DFT results

Within HSE06, PaOBrCl in R3m is found to have a calculated smallest valence-to-conduction band separation at the same k-point of 2.22 eV.

Within r2SCAN+rVV10, tsumoite (BiTe) is found to have a B0 of 32 GPa.

rhombohedral Nb7Rh in R-3m was studied in r2SCAN, where its imaginary dielectric function ε2 (interband only) at 0.5 eV equals 105, its imaginary dielectric function ε2 (interband only) at 0.75 eV equals 72, its imaginary dielectric function ε2 (interband only) at 1 eV equals 61, its imaginary dielectric function ε2 (interband only) at 1.25 eV equals 43, its imaginary dielectric function ε2 (interband only) at 1.5 eV equals 35 and its imaginary dielectric function ε2 (interband only) at 2 eV equals 28.

tetragonal LiAg2PSe4 in I-4 was studied in r2SCAN, where its mean Li Bader volume equals 3.8 Å³, its mean Ag Bader volume equals 23.9 Å³, its mean P Bader volume equals 15.4 Å³ and its mean Se Bader volume equals 31.7 Å³.

Within r2SCAN, tetragonal LiYPb2 in P4/mmm is found to have a reflectance at 450 nm of 54 %, a reflectance at 550 nm of 59 %, a reflectance at 633 nm of 66 % and a reflectance at 650 nm of 67 %.

orthorhombic Zr2RhIrGe2 in Pmc2_1 was studied in r2SCAN, where its 4d-projected local density of states at the Fermi level per eV per zirconium atom equals 0.87, its 4d-projected local density of states at the Fermi level per eV per rhodium atom equals 0.61, its 5d-projected local density of states at the Fermi level per eV per iridium atom equals 0.59, its 4s-projected local density of states at the Fermi level per eV per germanium atom equals 0.013 and its 4p-projected local density of states at the Fermi level per eV per germanium atom equals 0.23.

monoclinic K2Na3TlCl6 in C2/m was studied in r2SCAN+rVV10, where its calculated lowest direct bandgap including spin-orbit interaction equals 4.15 eV.

hexagonal ThPtGa in P-62m was studied in r2SCAN, where its unscreened Drude plasma energy equals 2.85 eV, its smallest principal Drude plasma energy ħω_p equals 2.40 eV, its energy of the lowest plasmon mode equals 14.87 eV, its solar energy absorption of an opaque layer equals 44 %, its T_vis of a 10 nm film equals 20 % and its hyperbolic window width equals 0.00 eV.

hexagonal MoFeP2 in P6_3/mmc was studied in r2SCAN, where its mean combined spin moment of each Fe atom and the polarization it induces equals 1.69 μ_B.

Within r2SCAN+U shifted to the HSE06 gap, Li4MnPdO6 in C2 is found to have a refractive index extrapolated to infinite wavelength of 2.32, a high-frequency dielectric constant of 5.39, a real part of the complex refractive index at 589 nm of 2.44, a long-wavelength birefringence of 0.184, a birefringence Δn at 589 nm of 0.220 and a reciprocal dispersive power of 14.

Within r2SCAN+rVV10, triclinic CuV2F12 in P-1 is found to have an in-plane electron mass of 12 mₑ, an electron DOS mass mde of 11 mₑ, a conduction-band effective DOS at 300 K of 9.7e+20 cm⁻³, a CB1–CB2 separation within the CBM spin channel of 0.08 eV, an energy separation to the opposite-spin conduction band minimum of 0.15 eV and a valence-band hole effective mass of 36 mₑ.

Within r2SCAN+rVV10 shifted to the HSE06 gap, monoclinic Rb2Cu2NpTe4 in C2/m is found to have a principal refractive index at 589 nm (7° from a) of 1.74, a 589 nm refractive index along an indicatrix axis inclined at 10° to b of 2.66 and an index of refraction at 589 nm almost perpendicular to the ab-plane of 2.74.

orthorhombic RhIn3 in Pnma was studied in r2SCAN, where its mean imaginary part of the interband dielectric function from 800 to 2500 nm equals 32.

tetragonal Hf4AlAs in I422 was studied in r2SCAN, where its n(Hf 5d) per atom summed over filled states equals 3.1, its Hf 5d-band center vs. EF (occupied states) equals -1.69 eV, its n(Al 3p) per atom summed over filled states equals 2.4, its Al 3p-band center vs. EF (occupied states) equals -2.83 eV, its n(As 4s) per atom summed over filled states equals 1.4 and its As 4s-band center vs. EF (occupied states) equals -12.35 eV.

monoclinic Fe3RhSb8 in P2/m was studied in r2SCAN, where its average Fe Bader charge equals 0.09 e, its average Rh Bader charge equals -0.56 e and its average Sb Bader charge equals 0.04 e.

Within r2SCAN+rVV10, monoclinic C2H12F5N6Sb in C2/m is found to have an effective mass mn* for electrons 4° away from the c axis of 0.90 mₑ, an electron effective mass along [010] of 1.1 mₑ and a mn* at 4° to the bc-plane normal of 3.9 mₑ.